Computed values

With r²SCAN, we obtain for Ca2HfIr4Ge3 in P-4m2 a λ_dip (reflectance) of 500 nm and a R_min at the reflectivity dip of 37 %.
Calculations on YBi3S6 in P2_1/m with r2SCAN+rVV10 yield a m_e* along b of 0.52 m_0, a conduction-band effective mass at 6° from the a axis of 0.80 m_0 and an effective mass of electrons at an angle of 6° to the normal of the ab plane of 1.5 m_0.
With r²SCAN, we obtain for LaSc2Pd4Al in R-3m an absorption cross section per particle volume (C_abs/V) for a small sphere immersed in water, 400 to 700 nm of 24 μm²/μm³ and an absorption cross section per particle volume (C_abs/V) for a small sphere immersed in water, 700 to 1350 nm of 4.4 μm²/μm³.
With r2SCAN+rVV10, we obtain for Cs2ScI5 in I4mm an average electron effective mass of 3.50 m_0.